Calculated properties

ordered BaZnGe0.5Sn0.5 [P-6m2], +1.5% uniaxial strain along [0001]; SevenNet-l3i5 (machine-learned potential); volume 30.8 A^3/atom
Mg2CaS3 [C2/c]; DFT-r2SCAN; ΔE_f -1.92 eV atom⁻¹